First-principles data

Compound; Symmetry; Method; Remark; Enthalpy of formation [eV atom⁻¹]
Cu8As; I4/mmm; SCAN+rVV10; doubtful: it includes the strain energy of another functional's geometry; 0.00
Y-Rh-Au compound Y2Rh2Au; P4/mbm, No. 127; TM; doubtful: it includes the strain energy of another functional's geometry; -0.68